Computed values

## monoclinic β-Ga2O3 (C2/m) with 4.17% of the Ga atoms replaced by Nb (1.6×10²¹ cm⁻³), ordered array of neutral impurities, 6 nearest-neighbor O, pure host's r2SCAN lattice, local symmetry C_s, spin-orbit coupling neglected
HSE06 on r2SCAN geometries results
remark: not checked against measurements; dopant states pin the Fermi level, so the carrier count is an estimate
mean energy of the lowest majority-spin Nb d level in the conduction band (above the valence band edge): 4.48 eV
bottom of the lowest majority-spin Nb d level in the conduction band (above the valence band edge): 4.47 eV
top of the lowest majority-spin Nb d level in the conduction band (above the valence band edge): 4.49 eV
occupancy of the lowest majority-spin Nb d level in the conduction band: 100 %
share on Nb of the lowest majority-spin Nb d level in the conduction band: 79 %